Calculations on an unsupported 8-cation-layer (011) slab cleaved from ferroelectric o-ZrO₂ (Pca21) (polar axis c, with 1 HCl taken up on each face per 38 Å² cell) with one-shot HSE06 on r2SCAN+rVV10 orbitals and geometries (remark: not checked against measurements; the bare film is only metastable; it may have no barrier to the lower form; sensitive to the arrangement of H; only metastable) yield an ionisation energy change ΔIE from the bare film (bulk band-edge reference, two-face average) of 2.07 eV.